Calculated properties

formula & symmetry & functional & result \\
\hline
cubic Th$_3$Sb$_2$As$_2$ & I2$_1$3 & r²SCAN+rVV10, harmonic & DFT (r2SCAN) frequency of the lowest-lying period-doubling lattice mode (imaginary taken as negative) 49 1/cm; highest Γ-point phonon frequency without LO-TO splitting (r2SCAN) 168 1/cm; softest optical mode frequency at the Γ point (r2SCAN, negative for an unstable mode) 66 1/cm; first moment of the normalized r2SCAN phonon density of states 116 1/cm; r2SCAN ZPE 21.6 meV/atom; edge wavenumber ratio ν$_{high}$/ν$_{low}$ for the first gap in the r2SCAN lattice vibration spectrum (1 in the absence of a gap) 1.09 \\
tetragonal Hf$_3$Se$_2$ & I4/mmm & r²SCAN+rVV10, harmonic & DFT (r2SCAN) frequency of the lowest-lying period-doubling lattice mode (imaginary taken as negative) 25 1/cm; highest Γ-point phonon frequency without LO-TO splitting (r2SCAN) 197 1/cm; softest optical mode frequency at the Γ point (r2SCAN, negative for an unstable mode) 73 1/cm; first moment of the normalized r2SCAN phonon density of states 142 1/cm; r2SCAN ZPE 26.5 meV/atom; edge wavenumber ratio ν$_{high}$/ν$_{low}$ for the first gap in the r2SCAN lattice vibration spectrum (1 in the absence of a gap) 1 \\
rhombohedral Th$_4$C$_3$ & R-3m & r²SCAN+rVV10, harmonic & DFT (r2SCAN) frequency of the lowest-lying period-doubling lattice mode (imaginary taken as negative) -5 1/cm; highest Γ-point phonon frequency without LO-TO splitting (r2SCAN) 447 1/cm; softest optical mode frequency at the Γ point (r2SCAN, negative for an unstable mode) 40 1/cm; maximum phonon wavenumber at the r2SCAN level 447 1/cm \\
orthorhombic ZnLa$_4$Te$_3$ & Cmmm & r²SCAN+rVV10, harmonic & DFT (r2SCAN) frequency of the lowest-lying period-doubling lattice mode (imaginary taken as negative) 34 1/cm; highest Γ-point phonon frequency without LO-TO splitting (r2SCAN) 159 1/cm; softest optical mode frequency at the Γ point (r2SCAN, negative for an unstable mode) 56 1/cm; first moment of the normalized r2SCAN phonon density of states 103 1/cm; r2SCAN ZPE 19.2 meV/atom; edge wavenumber ratio ν$_{high}$/ν$_{low}$ for the first gap in the r2SCAN lattice vibration spectrum (1 in the absence of a gap) 1 \\
tetragonal CdAg$_2$SiSe$_4$ & I-42m & r²SCAN+rVV10, harmonic & DFT (r2SCAN) frequency of the lowest-lying period-doubling lattice mode (imaginary taken as negative) 1 1/cm; highest Γ-point phonon frequency without LO-TO splitting (r2SCAN) 412 1/cm; softest optical mode frequency at the Γ point (r2SCAN, negative for an unstable mode) 22 1/cm; first moment of the normalized r2SCAN phonon density of states 150 1/cm; r2SCAN ZPE 27.8 meV/atom; edge wavenumber ratio ν$_{high}$/ν$_{low}$ for the first gap in the r2SCAN lattice vibration spectrum (1 in the absence of a gap) 1.13 \\
rhombohedral InZnAsSe & R3m & r²SCAN+rVV10, harmonic & DFT (r2SCAN) frequency of the lowest-lying period-doubling lattice mode (imaginary taken as negative) 35 1/cm; highest Γ-point phonon frequency without LO-TO splitting (r2SCAN) 237 1/cm; softest optical mode frequency at the Γ point (r2SCAN, negative for an unstable mode) 46 1/cm; first moment of the normalized r2SCAN phonon density of states 148 1/cm; r2SCAN ZPE 27.4 meV/atom; top-to-bottom frequency ratio of the lowest-lying gap in the r2SCAN+vdW phonon spectrum (set to 1 in the absence of a gap) 1 \\
trigonal Nb$_2$LiSe$_4$ & P-3m1 & r²SCAN+rVV10, harmonic & DFT (r2SCAN) frequency of the lowest-lying period-doubling lattice mode (imaginary taken as negative) 18 1/cm; highest Γ-point phonon frequency without LO-TO splitting (r2SCAN) 317 1/cm; softest optical mode frequency at the Γ point (r2SCAN, negative for an unstable mode) 38 1/cm; first moment of the normalized r2SCAN phonon density of states 191 1/cm; r2SCAN ZPE 35.6 meV/atom; edge wavenumber ratio ν$_{high}$/ν$_{low}$ for the first gap in the r2SCAN lattice vibration spectrum (1 in the absence of a gap) 1.06 \\
orthorhombic Zn$_2$Ni$_4$Y$_3$ & Amm2 & r²SCAN+rVV10, harmonic & DFT (r2SCAN) frequency of the lowest-lying period-doubling lattice mode (imaginary taken as negative) 46 1/cm; highest Γ-point phonon frequency without LO-TO splitting (r2SCAN) 235 1/cm; softest optical mode frequency at the Γ point (r2SCAN, negative for an unstable mode) 75 1/cm; first moment of the normalized r2SCAN phonon density of states 137 1/cm; r2SCAN ZPE 25.5 meV/atom; edge wavenumber ratio ν$_{high}$/ν$_{low}$ for the first gap in the r2SCAN lattice vibration spectrum (1 in the absence of a gap) 1.12 \\